Task: estimate the PET-OMAD-S+D3(BJ) (machine-learned potential) result for In3GaTeSe2S [Pm].
Answer: GH 17.12 GPa, Young's modulus (Voigt–Reuss–Hill average) 43.84 GPa, highest Γ-point phonon frequency of the simulation cell 308.0 cm⁻¹, ΔH_mix relative to In₄TeSe₂S (Pm) and Ga₄TeSe₂S (Pm) -1.859 meV per atom and polycrystalline Poisson's ratio ν (Hill average) 0.280

Task: estimate the r2SCAN meta-GGA result for Sc₃Zn₂In [P4/mmm, #123].
Answer: lattice parameter a 3.338 angstrom and lattice parameter c 10.62 angstrom

Q: What does DFT (PBEsol) give for a neutral Si-site vacancy (VSi) (site 4 of 4) in CrSi₄P₄ [P1, #1] (36-site supercell)?
A: The average DOS within approximately ±0.4 eV of the Fermi level is 0.301 states/eV per atom, the spin polarization near the Fermi level is -35.76 %, the cell spin magnetic moment is 8.426 μB and the largest local magnetic moment (spin contribution) is 2.363 μB.

Q: What does HSE06 hybrid DFT give for a Cd dopant on a Mg site (CdMg) (site 3 of 3) in Mg₅In₆Ga [Immm, #71] (with 10% cadmium)?
A: The average DOS within approximately ±0.4 eV of the Fermi level is 0.344 states/eV per atom.

Task: estimate the r2SCAN meta-GGA result for Cd substituting for Ta in B-Ta2O5 [C2/c] (1 in 8).
Answer: cell spin magnetic moment 3 μB and largest local magnetic moment (spin contribution) 1.110 μB

Q: What does DFT (PBEsol) give for a neutral Mg interstitial in CaMg6Y2 [P-31m] (54-atom cell)?
A: The average DOS within approximately ±0.4 eV of the Fermi level is 0.812 states/eV per atom.

Q: What does DFT (PBEsol) give for a Ta dopant on a Hf site (TaHf) in ordered Hf₀.₅Zr₀.₅O₂ [P4̄m2, #115] (12.5% Ta-doped, under +1.2% (001) epitaxial strain)?
A: The cell spin magnetic moment is 0.923 μB.

Q: What does r2SCAN+rVV10 give for the (001) surface of rock-salt YSe [Fm-3m] (14.2 Å film)?
A: The average DOS within approximately ±0.2 eV of the Fermi level is 0.395 states/eV per atom.

Task: estimate the BEEF-vdW result for the (111) surface of Pd2P [Fm-3m] (9.8 Å film).
Answer: work function 4.61 eV

Q: What does r2SCAN+SOC give for A15 V₃Pd?
A: The average DOS within approximately ±0.4 eV of the Fermi level is 1.259 states/eV per atom.

Task: estimate the LDA (VWN) result for Mo₂Mn₃Co [R3̄m, #166].
Answer: average DOS within approximately ±0.4 eV of the Fermi level 1.214 states/eV per atom

Task: estimate the r2SCAN meta-GGA result for Sr₃Ag₉In₂ [C2/m, #12].
Answer: lattice parameter a 14.97 angstrom, b lattice parameter 9.695 angstrom and lattice parameter c 4.768 angstrom